dried a-SiO₂ slab with a free OH coverage of 1.4 nm⁻² and strained Si exposed at the surface, N atom (bonded to 2 H and N) of intact adsorbed N2H4, coverage 0.69 per nm²
functional: PBEsol ΔSCF on r²SCAN+rVV10 geometries
remark: its lab check passed, but had no case like this; one small patch, and a learned potential made the glass; the surface is metastable, as it has a lower form
N 1s XPS binding energy referred to the vacuum level of the surface before adsorption and calibrated to a single measured peak: 406.98 eV

adsorbate-free β-Si₃N₄(0001), surface N atom (bonded to H and 2 Si; 0.3 Å below the adsorbate-free surface's top heavy atom) beside reacted H2O (split into OH (on Si) and H (on N)), coverage 0.67 per nm²
functional: HSE06 ΔSCF on r²SCAN+rVV10 geometries
remark: its lab check passed, but had no case like this; the surface is metastable, as it has a lower form; other products may be lower
N 1s XPS binding energy referred to the vacuum level of the surface before adsorption and calibrated to a single measured peak: 403.42 eV
EB(N 1s) − EB(substrate N 1s): 0.76 eV

AlN(10-10), with one NH2 on each top Al and one H on each top N, surface N atom (bonded to 3 Al, and to Al of the adsorbate; 1.7 Å below the adsorbate-free surface's top heavy atom) beside the adsorbed product of the step N-AlMe2* + NH3 → N-AlMe(NH2)* + CH4 (earlier: AlMe3 monomer binds at N-H and loses Me as CH4), coverage 1.08 per nm²
functional: r²SCAN ΔSCF on r²SCAN+rVV10 geometries
remark: its lab check passed, but had no case like this; the product may have lower forms
N 1s XPS binding energy referred to the vacuum level of the surface before adsorption and calibrated to a single measured peak: 400.94 eV
EB(N 1s) − EB(substrate N 1s): 0.08 eV
initial-state contribution to the N 1s core-level shift relative to the substrate peak: -0.03 eV
core-hole screening contribution to the N 1s BE shift relative to the substrate signal: 0.11 eV

clean Rh(111), N atom (in C6H14NSi; bonded to 2 C and Si) of reacted SiH3(NiPr2) (split into C6H14NSi (on Rh) and 3 × H (on Rh)), coverage 1.01 per nm²
functional: RPBE ΔSCF on r²SCAN+rVV10 geometries
remark: its lab check passed, but had no case like this; other products may be lower
EB(N 1s) (EF = 0, calibrated to one experimental line): 397.89 eV

hydroxylated monoclinic ZrO₂(-111) surface (4.5 bridging OH/nm²), N atom (in C2H7NOZr; bonded to 2 C and Zr, and to Zr of the surface) of the adsorbed product of the step (O)2Zr(NMe2)2* + H2O → (O)2Zr(NMe2)(OH)* + HNMe2 (earlier: Zr(NMe2)4 binds at O-H and loses NMe2 as HNMe2, then the grafted group loses NMe2 as HNMe2 to another O-H), coverage 0.75 per nm²
functional: r²SCAN ΔSCF on r²SCAN+rVV10 geometries
remark: its lab check passed, but had no case like this; the product may have lower forms
N 1s XPS binding energy referred to the vacuum level of the surface before adsorption and calibrated to a single measured peak: 402.18 eV

clean Ru(0001), N atom (in N2; bonded to N) of reacted N2O (split into N2 (on Ru) and O (on Ru)), coverage 0.99 per nm²
functional: r²SCAN ΔSCF on r²SCAN+rVV10 geometries
remark: other products may be lower
EB(N 1s) (EF = 0, calibrated to one experimental line): 398.70 eV

clean TiN(100) slab, N atom (bonded to 2 C and Zr) of intact adsorbed Zr(NMe2)4, coverage 0.86 per nm²
functional: RPBE ΔSCF on r²SCAN+rVV10 geometries
remark: its lab check passed, but had no case like this; the hole is probably overscreened in this small cell; a charge-transfer final state, so the main line may lie higher
EB(N 1s) (EF = 0, calibrated to one experimental line): 398.61 eV
EB(N 1s) − EB(substrate N 1s): 1.39 eV

hydroxylated monoclinic HfO₂(-111) surface (2.3 terminal OH/nm², 2.3 bridging OH/nm²), N atom (in C8H21HfN2O; bonded to 2 C and Hf) of the adsorbed product of the step O-Hf(NEt2)3* + H2O → O-Hf(NEt2)2(OH)* + HNEt2 (earlier: Hf(NEt2)4 binds at O-H and loses NEt2 as HNEt2), coverage 0.76 per nm²
functional: HSE06 ΔSCF on r²SCAN+rVV10 geometries
remark: its lab check passed, but had no case like this; the product may have lower forms
N 1s XPS binding energy referred to the vacuum level of the surface before adsorption and calibrated to a single measured peak: 402.63 eV